beta-Si3N4 [P63/m] by PET-OMat-S+D3(BJ) (machine-learned potential) → bulk modulus B 240 GPa; vs lab value: bulk modulus 220 GPa (β, ceramic, isotropic polycrystal)
trigonal Cd$_2$HgSe$_3$ [No. 156] by DFT (PBEsol) → bulk modulus B 52 GPa
tetragonal AsIn$_4$P$_2$Sb [No. 111] by PET-OMat-S (machine-learned potential) → bulk modulus B 48 GPa
Ge5S2Te3 [Cm] by PET-MAD-S 1.6 (machine-learned potential) → bulk modulus B 29 GPa
rhombohedral AlAsBiGa [No. 160] by PET-OMAD-S (machine-learned potential) → bulk modulus B 49 GPa
Na7LiSe4 [P-43m] by MACE-MPA-0 (machine-learned potential) → bulk modulus B 28 GPa
Li4Ag2InBi [R3m] by DFT (PBEsol) → bulk modulus B 48 GPa
orthorhombic CoCuSi$_2$ [No. 26] by DFT (PBEsol) → bulk modulus B 168 GPa